{"formula": "ZrV₂Ga₂", "sg": "I4/mmm, tetragonal", "xc": "r2SCAN", "mean imaginary part of the interband dielectric function from 800 to 2500 nm": 28}